Calculated properties

Formula, Space group, Functional, Interband ε_2 at 0.5 eV, Interband ε_2 at 0.75 eV, Interband ε_2 at 1 eV, Interband ε_2 at 1.25 eV, Interband ε_2 at 1.5 eV, Interband ε_2 at 2 eV
Ru2WAl, #123, DFT-r2SCAN, 20, 9.8, 7.5, 11, 21, 27